Cu7 Pt5 in Cmmm, at the lattice parameters of Ni₅Cu₇; HSE06; electronic DOS in a window of about ±0.4 eV centered on the Fermi energy 0.403 states/eV per atom